Simulation summary

Ge_1 on clean NiAl(110); r2SCAN+rVV10 (remark: this method missed its lab check on barriers); Ea for hopping along the fast-diffusion direction 0.404 eV; hopping barrier in the direction with the second-lowest diffusion barrier 0.589 eV
orthorhombic GeSe, Cr(i); r2SCAN+rVV10 (remark: a lower state may be missing); m_loc(Cr), q = -1, PAW-sphere projection 2.87 μ_B
SiC (space group P63mc), Al on Si's site at the C core of the Frank partial of vacancy type, 4H polytype, Burgers vector 1/4[0001], line along ⟨11-20⟩, fault plane (0001), lowest core structure found, one defect per 12.3 Å of line; r²SCAN; nearest-neighbor distance of Al in bulk, q = -1 1.97 angstrom; Löwdin partial charge of Al in the bulk for the -1 charge state 0.83 e
reaction Cu(dmap)* + H* → Cu* + Hdmap* on Al/Cu-terminated η2-CuAl(001) (axes b < c < a), Hdmap: 1-dimethylamino-2-propanol, dmap: 1-dimethylamino-2-propoxide; harmonic transition-state theory on RPBE//rev-vdW-DF2 (remark: the saddle is only one stage's, and another may be higher; DFT didn't follow the whole path); log₁₀(k1/s⁻¹), forward step, per site with θ = 1 for each adsorbed reactant, T = 200 °C -9.6; log₁₀(k1/s⁻¹), forward step, per site with θ = 1 for each adsorbed reactant, T = 300 °C -5.7; log₁₀(k1/s⁻¹), forward step, per site with θ = 1 for each adsorbed reactant, T = 400 °C -2.9; common logarithm of the rate constant of the back reaction in s⁻¹ per site, at 300 °C and unit coverages 6.2
diamond cubic Si, (Pt(Si)–S(Si)) defect complex, spin magnetic moments of 1 and 0 μB in charge states -1 and -2, respectively, metastable in charge state -1; HISS (remark: it has rearranged away from the named sites; one charge is never the lowest (negative U); such values missed their lab check); structural relaxation energy of the q = -1 state from the atomic positions of the q = -2 state 0.20 eV; Huang–Rhys factor on the q = -1 potential energy surface, starting from the q = -2 structure 17; effective harmonic phonon energy of the q = -1 potential energy curve in the -1/-2 configuration coordinate diagram 11 meV; structural relaxation energy of the q = -2 state from the atomic positions of the q = -1 state 0.40 eV; Huang–Rhys factor on the q = -2 potential energy surface, starting from the q = -1 structure 28; effective harmonic phonon energy of the q = -2 potential energy curve in the -1/-2 configuration coordinate diagram 15 meV
In2O3 with an amorphous structure, In atom (bonded to 5 O at 2.08 to 2.21 Å), quenched sample no. 6, free of defects; r²SCAN (remark: such values missed their lab check, which had only other elements; a learned potential made the glass; the sign means little, as η is near 1); ¹¹⁵In nuclear quadrupole coupling constant (C_Q) 106 MHz; asymmetry parameter η of the electric field gradient tensor 0.97
initially bare hexagonal La2O3(0001), after adsorbing 11.6 HF per nm², 1.20 nm² cell; r2SCAN+rVV10 (remark: a rebuilt layer, which a real surface needn't reach; from a provisional projection); bond-averaged ICOHP before surface treatment for the retained back bonds to lanthanum of a raised surface oxygen atom binding 2 added H -3.25 eV; bond-averaged ICOHP after modification between a lifted surface O bound to 2 added H and the La neighbours to which it is still back-bonded -2.30 eV
elementary step CH3C(O)2CHC(C)O* + * → CH3C(O)2CHCO* + C* on Ir(100); optB88-vdW//rev-vdW-DF2 (remark: not checked against measurements); energy change of the surface reaction, each species adsorbed on its own -0.65 eV
a Si vacancy near the interface of SiO2 on 4H-SiC(1-100), 2.8 Å into the 4H-SiC from interface 1, at a site bonded to 4 C; HSE (remark: one site in one model; the defect moves or rebonds away from this site; this method missed its lab check); E(+1/-1) − EV, with EV of amorphous SiO2 4.15 eV; (+1/-1) charge transition level below the CBM of amorphous SiO2 3.32 eV
wurtzite GaN (space group P63mc), B on Ga's site next to a vacancy of Ga, charge -1, C1 symmetry, local vibrational mode: the 4th highest of 6 found about its light atoms, in a phonon gap; r²SCAN (remark: its lab check passed, but had no case like this); harmonic wavenumber ν̃ 455 cm⁻¹; harmonic wavenumber ν̃ after ¹¹B → ¹⁰B isotope substitution of the defect boron atom 460 cm⁻¹
ScAl (space group Pm-3m), dissolved K, rich limits set by the pure elements or spontaneous vacancies, ignoring other compounds; RPBE on r2SCAN geometries (remark: the same calculation in r2SCAN missed its lab check; this route is in doubt); equilibrium activation energy for diffusion by the Al vacancy mechanism, relative to its most stable site (Sc-rich limit) 2.89 eV; equilibrium activation energy for diffusion by the Al vacancy mechanism, relative to its most stable site (Al-rich limit) 5.48 eV
zinc-blende ZnS (space group F-43m, #216), S(Zn), total magnetic moment 0 μB for q = 0 and 1 μB for q = -1; r²SCAN (remark: a lower electronic state was found; one vibration describes it poorly; such values missed their lab check); Huang–Rhys factor on the q = 0 potential energy surface, starting from the q = -1 structure 44; effective harmonic phonon energy of the q = 0 potential energy curve in the 0/-1 configuration coordinate diagram 17 meV; Huang–Rhys factor on the q = -1 potential energy surface, starting from the q = 0 structure 67; effective harmonic phonon energy of the q = -1 potential energy curve in the 0/-1 configuration coordinate diagram 18 meV; luminescence band width at 0 K for capture of a hole by the defect with charge -1 0.23 eV
Ru (space group P63/mmc, #194), shear plane (0001), shear direction [2-1-10], remaining stresses zero; r²SCAN (remark: not checked against measurements; in r2SCAN an instability sets in before the peak); γ_eng at τ_peak 15.9 %
reaction CoCl2* + Si* → CoCl* + SiCl* on Co/Si-terminated CoSi2(110); RPBE//rev-vdW-DF2 (remark: the saddle is only one stage's, and another may be higher; DFT didn't follow the whole path); activation barrier with respect to the separately adsorbed reactants 0.44 eV
Rh(111) + 1.3 N/nm² (adsorbed on the bare surface), reaction N(g) → N(surface), 0.75 nm^2 surface supercell; rev-vdW-DF2//r2SCAN+rVV10 (remark: r2SCAN+rVV10 missed its lab check; its electronic state is in doubt; r2SCAN+rVV10's magnetism here may be an artefact); mean differential reaction energy over the range from zero to this coverage -5.65 eV
a-InGaZnO (In:Ga:Zn = 2:3:1), O atom (bonded to 2 In and 1 Zn; 3.18 Å from the defect) at interstitial H (charge +1; as a hydroxyl; nearest metals Ga at 2.5 Å, In at 2.6 Å, In at 2.6 Å, In at 2.8 Å and Zn at 3.2 Å); r²SCAN (remark: not checked against measurements; a learned potential made the glass; includes a lasting rearrangement of the glass; without the cell's charged background, about 0.2 eV higher per unit of positive charge; with the core hole its sign may differ); O 1s binding energy shift without final-state effects, relative to the O average in the defect-free film -0.55 eV; ΔEB(O 1s, initial state) with respect to the same site in the defect-free cell -0.18 eV